Simulation summary

At the strained cells' levels (r2SCAN, without spin-orbit coupling) level, BaPo in P63/mmc (temperature: 900, bands: hse06, carriers: electrons, doping: 19) shows a deformation potential constant E1 for electrons of 2.7 eV.
According to r2SCAN, Ba5Bi6O18 in R-3 has a net magnetization of 0.00 μB/atom.
According to HSE06+D3, Cs3AgZnGaSb3 in Pmn21 has a calculated band gap of 0.00 eV.
At the r2SCAN+rVV10 level, LiBaN in Pnma shows a net magnetization of 0.00 μB/atom.